Simulation summary

Q: What does rVV10 give for MnGeCl4 in C2/m?
A: The magnetic moment is 0.83 μB per atom.

Task: estimate the PBEsol result for ScPdGa in No. 62.
Answer: formation energy from the elements -0.89 eV per atom

Q: What does HSE12 give for a (110) surface slab of LaNi$_3$Zn$_2$ (about 12 Å thick (on the ordered crystal's own axes), with Pt for the outermost Ni)?
A: The DOS within ~0.2 eV of E$_F$ is 0.333 states/eV per atom.

Task: estimate the MGGAC result for the (101) surface of Mn2GeSe4 in I-42m (10.1 Å film) (remark: not the ground state).
Answer: VBM depth below vacuum 6.13 eV

Task: estimate the WC result for In5N2As3 in Imm2.
Answer: DOS within ~0.4 eV of E$_F$ 0.064 states/eV per atom

Task: estimate the PBEsol result for MgCd$_2$Hg$_2$Te$_5$ in No. 160.
Answer: V/N 34.1 Å³ per atom

Task: estimate the PBEsol result for Fe substituting for Ni (site 3 of 4) in Hf2Ni9Al in P4/mmm (1 in 36).
Answer: substitution energy E$_{sub}$ 1.01 eV

Q: What does r²SCAN+rVV10 give for Sn$_5$Te$_7$ in No. 164?
A: The DOS within ~0.4 eV of E$_F$ is 0.487 states/eV per atom.

Q: What does HSE06 give for the (100) surface of Sr2MgBi2 in Cmc21 (9.7 Å film)?
A: The VBM depth below vacuum is 3.91 eV.

Q: What does PBEsol give for Cs$_4$PbGe$_3$Sb$_4$ in No. 8?
A: The formation energy from the elements is -0.26 eV per atom.

Task: estimate the r²SCAN result for a neutral gallium vacancy defect ($\mathrm{Va_{Ga}}$) in V$_2$CoGa in No. 123 (32-atom cell, from the pure elements).
Answer: ΔE$_f$ 3.25 eV

Task: estimate the rev-vdW-DF2 result for the (100) surface of PtIn5 in I4/mcm (10.5 Å film).
Answer: DOS within ~0.2 eV of E$_F$ 0.536 states/eV per atom

Task: estimate the BEEF-vdW result for a neutral oxygen vacancy defect (VO) (next to 1 Al) in Sr$_4$MoAlO$_8$ in No. 65 (28-atom cell).
Answer: DOS within ~0.4 eV of E$_F$ 0.235 states/eV per atom, degree of spin polarisation around E$_F$ 96.59 % and total spin moment m$_s$ of the cell 4 μ_B

Q: What does PBEsol give for neutral antisite zirconium on the scandium sublattice (ZrSc) (site 1 of 2) in Sc$_2$PbZrO$_6$ in No. 146 (70-atom cell)?
A: The total spin moment m$_s$ of the cell is 1 μ_B and the maximum spin magnetic moment on a single atom is 0.132 μ_B.

Q: What does rev-vdW-DF2 give for MoReS$_4$ in No. 6?
A: The calculated width of the largest electronic gap close to E$_F$ is 0.336 eV and the calculated HOMO-LUMO energy gap ΔE$_{HL}$ is 0.152 eV.

Q: What does r²SCAN give for a neutral Ga-on-Sb antisite (site 3 of 4) in Ga3Al3As2Sb4 in Pm (24-atom cell)?
A: The calculated width of the largest electronic gap close to E$_F$ is 0.243 eV and the calculated HOMO-LUMO energy gap ΔE$_{HL}$ is 0.000 eV.

Q: What does PBEsol give for In4GaAs5 in I-4m2?
A: The c$_{44}$ is 37.35 GPa, the Poisson's ratio (Hill) is 0.288, the Vickers hardness H$_V$ from an empirical formula is 4.293 GPa, the speed of sound (longitudinal, polycrystalline) is 4.150 km s⁻¹, the transverse wave speed c$_T$ in a polycrystalline solid is 2.264 km s⁻¹ and the Debye temperature (elastic) is 250.4 K.

Q: What does PBEsol give for La$_2$ZnPtO$_6$ in No. 148?
A: The orientationally averaged effective hole mass (harmonic average) is 1.868 mₑ, the G$_{VRH}$ is 51.65 GPa, the aggregate Young's modulus Y (VRH) is 140.6 GPa, the c$_{11}$ is 254.2 GPa and the c$_{12}$ is 157.3 GPa.

Q: What does r²SCAN give for Ta2V3Re6Si in Amm2?
A: The V/N is 14.6 Å³ per atom.

Task: estimate the GW (G₀W₀@r²SCAN) result for the (100) face of Y$_2$Ge$_3$N$_4$O$_3$ in No. 113 (3.9 Å film).
Answer: calculated direct band gap 4.231 eV

Q: What does PBEsol give for a neutral Co-on-Ga antisite in Sc4Co3Ga in P4/mmm (32-atom cell, from the pure elements)?
A: The ΔE$_f$ is 1.00 eV.

Task: estimate the PBEsol result for Lu substituting for Mo (site 1 of 2) in beta′-MoO3 in P21/c (1 in 8) (remark: doubtful: the cell isn't fully relaxed).
Answer: total spin moment m$_s$ of the cell 3 μ_B and maximum spin magnetic moment on a single atom 0.523 μ_B

Task: estimate the OFR2 result for gallium substituting for indium (GaIn) (site 2 of 5) in In$_5$AlPSb$_5$ in No. 1 (1 in 20) (remark: doubtful: it includes the strain energy of another functional's geometry).
Answer: substitution energy E$_{sub}$ 0.21 eV

Task: estimate the PBEsol result for Co$_4$ZrNbGe$_4$ in No. 65.
Answer: bulk modulus K 188 GPa